{"compound": "gas-phase dissociative ionization e⁻ + ZrCpH2 → ZrH2 + Cp⁺ + 2 e⁻", "method": "PBE0-D3(BJ)//ωB97X-D3(BJ)", "remark": "not checked against measurements", "thermochemical reaction threshold ΔE(0 K) [eV]": 12.84}
{"compound": "NiSi", "space_group": "No. 62", "system": "suspended (010)-oriented film, 1.17 nm in thickness,, 7-atomic-layer film with current flowing along [001] at 300 K", "method": "RPBE on rescaled r2SCAN geometries", "remark": "not checked against measurements", "ballistic conductance per unit width for a Fermi level shift of -0.2 eV [G₀/nm]": 7.21, "ballistic conductance per unit width for a Fermi level shift of -0.1 eV [G₀/nm]": 6.75, "ballistic conductance per unit width for a Fermi level shift of +0.1 eV [G₀/nm]": 7.33, "ballistic conductance per unit width for a Fermi level shift of +0.2 eV [G₀/nm]": 7.06}
{"compound": "interstitial O in amorphous In-Zn oxide (In:Zn = 2:1)", "system": "at a site where it rests at charge 0 as a peroxide ion, with O bonded to In at 2.20 Å, In at 2.26 Å, and O bonded to In at 2.18 Å, In at 2.26 Å, In at 2.31 Å", "method": "HISS", "remark": "a learned potential made the glass; not checked against measurements, and a related check on crystals missed; a single hole may be bound too weakly; one site in one model", "effective Hubbard correlation energy U of the defect [eV]": -0.65}
{"compound": "the third transition state in the aqueous cleavage of the Ge-Ge bond of GeH(OH)2-GeH3 (a cluster model of germanium) by HF2⁻", "system": "3 further explicit waters, etchant at 1 mol/L, associative path; at this point: 2 H transfers", "method": "B3LYP-D4/C-PCM", "distance between the central Ge and the leaving Ge [Å]": 4.229, "abs(ν_imag) [cm^-1]": 1029}
{"compound": "low-density amorphous InGaZnO₄ (5.53 g/cm³)", "system": "In atom (bonded to 5 O; 2.97 Å from the defect) at an O vacancy holding one H (charge -1; as H on metal; the missing O was bonded to 3 In and 1 Ga; nearest metals Ga at 2.0 Å, In at 2.2 Å, In at 2.3 Å, In at 2.7 Å and In at 3.0 Å)", "method": "r2SCAN meta-GGA", "remark": "such values missed their lab check, which had only other elements; a learned potential made the glass; metals trap two of the electrons, and in HSE06 such forms are almost never as stable as charge +1", "¹¹⁵In nuclear quadrupole coupling constant (C_Q) [MHz]": 162, "electric field gradient asymmetry parameter": 0.87}
{"compound": "amorphous oxide with a metal composition of In:Ga:Zn = 2:1:1", "system": "In atom (bonded to 5 O and 1 H; to 6 O without the defect; 2.04 Å from the defect) at an O vacancy holding one H (charge +1; as H on metal; the missing O was bonded to 1 In, 1 Ga and 1 Zn; nearest metals Zn at 1.7 Å, In at 2.1 Å, Ga at 2.5 Å, Ga at 3.0 Å and Zn at 3.6 Å)", "method": "r2SCAN meta-GGA", "remark": "not checked against measurements; a learned potential made the glass; includes a lasting rearrangement of the glass; without the cell's charged background, about 0.2 eV higher per unit of positive charge; with the core hole its sign may differ", "In 1s XPS binding energy shift (initial-state approximation) referenced to the mean of all In sites in the defect-free film [eV]": -0.02, "initial-state In 1s core-level binding energy shift relative to the same atom in the defect-free structure [eV]": 0.67}
{"compound": "gas-phase dissociation Ru(EtCp)Me(CO)2 → RuMe(CO)2 + EtCp", "method": "B2GP-PLYP-D3(BJ)//ωB97X-D3(BJ)", "remark": "not checked against measurements", "BDE at 0 K [eV]": 4.66}
{"compound": "amorphous SiO₂ with 4.1 OH/nm²", "system": "reaction [C4H12NSi]* + Mo(cht)(CO)3 → [C4H12NSi]Mo(cht)(CO)2* + CO (Mo(cht)(CO)3 = tricarbonyl(cycloheptatriene)molybdenum) at a full inhibitor layer of bis(dimethylamino)dimethylsilane (bound by SiMe2(NMe2)2 + H* → SiC4H12N* + C2H7N; 2.1 per nm²), lateral cell area 1.45 nm², under 10 Pa of gas", "method": "transition-state theory on ωB97M-V//r2SCAN+rVV10", "remark": "not checked against measurements; from a constrained structure, not a true saddle; one patch of a glass that a learned potential made; the reference layer relaxed to a lower form; the slab has a lower form; with estimated vibrations", "log10 of the net rate per site in s⁻¹ at 150 °C, ignoring competing reactions": -6.2, "log10 of the net rate per site in s⁻¹ at 250 °C, ignoring competing reactions": -5.3, "log10 of the net rate per site in s⁻¹ at 350 °C, ignoring competing reactions": -4.7}